crystal  space group  system  functional  remark  vacuum work function [eV]
(110)-oriented CuCo$_4$Ti$_5$ surface  No. 123  slab thickness = 8.3 Å  PBEsol  -  4.06
(010)-oriented Cu$_2$Pt$_3$Fe surface  No. 65  slab thickness = 17.5 Å  r2SCAN  -  5.03
(001)-oriented Rh$_2$W surface  No. 141  slab thickness = 5.7 Å  PBEsol  -  4.98
(100)-oriented NiIr$_3$ surface  No. 139  slab thickness = 9.4 Å  r2SCAN  -  5.47
(110)-oriented PtZr$_2$Mg surface  No. 99  slab thickness = 11.7 Å  mBEEF  -  3.91
(010)-oriented Al$_3$Fe$_3$Mn$_2$ surface  No. 71  slab thickness = 7.9 Å  HSE06  doubtful  4.69
(010)-oriented Cu$_2$BaSi surface  No. 59  slab thickness = 13.1 Å  vdW-DF-cx  -  3.26
VP4  C2/c  (001) surface, 10.8 Å film  r2SCAN  -  5.08